Compound & Symmetry & System & Method & Remark & Result \\
\hline
AlCLi & Fddd & no spin & r2SCAN & - & heat of formation -0.2 eV atom⁻¹ \\
Au$_{22}$Be$_{15}$Ir$_{10}$ & P2/m & compare: mixture & RPBE against the same mixture relaxed again & - & energy above the competing-phase mixture (RPBE) 10 meV atom⁻¹ \\
Cs$_2$Se$_3$Ta$_2$Te$_3$ & P3m1 & - & r2SCAN+rVV10 & - & magnetic moment per atom 0.0 μB per atom \\
GdFeO3-type O$_3$PrTi(1 0 0) slab & - & - & r2SCAN & on (100), N next to Pr and Ti, H to O and Pr & energy barrier for NH$_3$ dissociation from the molecularly adsorbed state (r²SCAN) 0.42 eV; r2SCAN TS energy for NH$_3$ dissociation relative to the gas-phase molecule and clean surface -0.56 eV \\